DFT results

GW (G0W0@HSE06) predicts that BaBF5 in Amm2 has a computed band gap of 11.24 eV. DFT-LDA predicts that neutral interstitial Cu in Sn2Si5CGe6 in P1 (28 atoms per supercell) (remark: doubtful: the moment doesn't fit the electron count, so bands are partly filled on this k-mesh) has a net magnetic moment of the simulation cell (spin only) of 0.523 μ_B and a maximum atom-resolved spin moment of 0.066 μ_B.